Simulation summary

Within r2SCAN, monoclinic AgCuF4 [P21/c] is found to have an electron effective mass m* of 2.60 m0. Within r2SCAN+U, tetragonal CoTaWO6 [P42nm] is found to have an electron effective mass m* of 3.70 m0. orthorhombic CeCrS3 [Pnma] was studied in r2SCAN, where its electron effective mass m* equals 0.58 m0. Within r2SCAN, Ba2LaCu5S6 [C2/m] is found to have an electron effective mass m* of 0.80 m0. orthorhombic LiClO4 [Pnma] was studied in r2SCAN, where its electron effective mass m* equals 0.89 m0. Within r2SCAN+rVV10, triclinic C16H12N3O4Re [P-1] is found to have an electron effective mass m* of 15.00 m0. trigonal CsRbTcI6 [P312] was studied in r2SCAN+rVV10, where its electron effective mass m* equals 16.00 m0. Within r2SCAN, Ag2Ta2(P2O7)3 [P63/m] is found to have an electron effective mass m* of 2.10 m0. Within r2SCAN+rVV10, orthorhombic YCuSnTe3 [Cmcm] is found to have an electron effective mass m* of 0.40 m0. Within r2SCAN, Na2Cd2O3 [P21/c] is found to have an electron effective mass m* of 0.25 m0. Within r2SCAN, SrGeSeO6 [P312] is found to have an electron effective mass m* of 0.61 m0. Within r2SCAN, monoclinic LiCrHfSe4 [P2/m] is found to have an electron effective mass m* of 0.58 m0. kuznetsovite (Hg3(AsO4)Cl) was studied in r2SCAN, where its electron effective mass m* equals 0.82 m0. monoclinic Na4CaSi2Te6 [C2] was studied in r2SCAN+rVV10, where its electron effective mass m* equals 0.52 m0. Within r2SCAN, Na3Mn2TaS6 [C2/m] is found to have an electron effective mass m* of 1.10 m0. Within r2SCAN+rVV10, monoclinic KTlBeCl4 [P21/m] is found to have an electron effective mass m* of 2.10 m0.